DFT results

Task: estimate the r2SCAN+rVV10 result for Ba4Pt [P2/m].
Answer: mean atomic volume 52 A^3/atom

Q: What does r2SCAN meta-GGA give for Ca2IrPtGe4 [Amm2]?
A: The average Bader volume of Ca is 13.5 Å³, the average Bader volume of Ir is 23.4 Å³, the average Bader volume of Pt is 23.8 Å³ and the average Bader volume of Ge is 20.0 Å³.

Q: What does r2SCAN meta-GGA give for La2Pd4InGa [P-3m1]?
A: The λ_dip (reflectance) is 530 nm and the reflectance R(λ_dip) is 35 %.

Task: estimate the r2SCAN meta-GGA result for Ba3Mg7Sn4 [C2/m].
Answer: maximum ρλ over the transport axes 75.4 ×10⁻¹⁶ Ω m²

Q: What does r2SCAN+U+rVV10 give for CrIrI6 [C2]?
A: The m*e (∥ layers) is 3.5 m_e, the conduction-band density-of-states effective mass is 4.3 m_e, the conduction-band effective DOS at room temperature is 2.3e+20 cm^-3, the energy offset of the next same-spin conduction band is 0.03 eV, the energy of the opposite-spin conduction band minimum above the CBM is 0.71 eV and the hole eff. mass is 2.2 m_e.

Task: estimate the r2SCAN meta-GGA result for Ag3PbF7 [Cm].
Answer: mean atomic volume 15 A^3/atom

Q: What does HSE06 hybrid DFT give for Ca2TeS [P63/mmc]?
A: The calculated minimum vertical gap between the valence and conduction bands is 3.10 eV, the bandgap calculated with spin–orbit coupling (SOC) is 1.85 eV and the calculated lowest direct energy gap with spin–orbit effects is 2.92 eV.

Task: estimate the HSE06 hybrid DFT result for GaAl4Sb5 [Imm2].
Answer: calculated minimum vertical gap between the valence and conduction bands 1.84 eV, bandgap calculated with spin–orbit coupling (SOC) 1.37 eV and calculated lowest direct energy gap with spin–orbit effects 1.62 eV
In the lab, Al0.8Ga0.2Sb (alloy, F-43m) shows a band gap of 1.49 eV (300 K, cast ingot, p-type 8.6e17 to 2.8e18 cm-3, optical).

Q: What does r2SCAN meta-GGA give for Am3CmV4O16 [C222]?
A: The hole effective mass along a is 14 m_e.

Q: What does r2SCAN meta-GGA give for Rb2Na2IrO4 [P2_1/c]?
A: The elastic modulus c46 is -0.1 GPa.

Task: estimate the r2SCAN meta-GGA result for Cs4YF7 [C2/m].
Answer: conduction-band density-of-states effective mass 0.58 m_e, conduction-band effective DOS at room temperature 1.1e+19 cm^-3, spacing of the two lowest CBs 1.06 eV, hole eff. mass 24 m_e, effective hole mass for density of states calculations 19 m_e and Nv at room temperature 2.1e+21 cm^-3

Q: What does r2SCAN+rVV10 give for NaAgOsBr6 [P-31c]?
A: The average partial charge on sodium by Bader partitioning is 0.86 e, the average partial charge on silver by Bader partitioning is 0.58 e, the average partial charge on osmium by Bader partitioning is 1.11 e and the average partial charge on bromine by Bader partitioning is -0.42 e.

Task: estimate the r2SCAN meta-GGA result for Sr2FeSnO6 [P4/mmm].
Answer: average iron spin moment with its induced spin polarisation included 3.97 Bohr magnetons

Q: What does r2SCAN meta-GGA give for Y5Mo2C7 [Cmmm]?
A: The maximum ρλ over the transport axes is 90.5 ×10⁻¹⁶ Ω m².

Task: estimate the r2SCAN meta-GGA result for Ag5Al4 [P-1].
Answer: distance between the nearest silver and aluminum atoms 2.72 Å

Q: What does r2SCAN meta-GGA give for La3Zn9Ga2 [Immm]?
A: The real relative permittivity (n² − k²) at 633 nm is -7.0 and the imaginary permittivity ε″ at 633 nm is 24.